Calculated properties

At the DFT-PBEsol level, Al3ScLa2O9 (Cmmm, #65) (at 3 GPa) shows a cell volume per atom of 10.2 Å^3/atom.

At the MACE-MPA-0 (machine-learned potential) level, In4P2AsSb (P-4m2, #115) (+1.5% biaxial strain in the (001) plane) shows a cell volume per atom of 29.9 Å^3/atom.

At the MACE-MPA-0+D3(BJ) (machine-learned potential) level, NaBa4Sb3O (I4/mcm) shows a cell volume per atom of 33.4 Å^3/atom.

At the DFT-PBEsol level, Al2Ga2N3As (Pm, #6) (-1% uniaxial strain along [100]) shows a cell volume per atom of 13.3 Å^3/atom.